AuPb3 (I-42m) | linear response in PBEsol, with spin-orbit coupling | electron-phonon coupling λ, with spin-orbit coupling: 1.10